wurtz-kesterite Ag2FeSiS4 by r2SCAN -> distance to the next valence band of its spin 0.00 eV